Computed values

a-InGaZnO4, O atom (bonded to 3 In; 3.36 Å from the defect) at interstitial H (charge -1; as a hydroxyl; nearest metals Ga at 2.3 Å, In at 2.8 Å, In at 2.9 Å, In at 3.2 Å and In at 3.3 Å) / DFT-r2SCAN (remark: such values missed their lab check; a learned potential made the glass; it may ionize in a larger cell; metals trap two of the electrons, and in HSE06 such forms are almost never as stable as charge +1) / C_Q (e²qQ/h) of ¹⁷O: 4.59 MHz / quadrupolar asymmetry: 0.23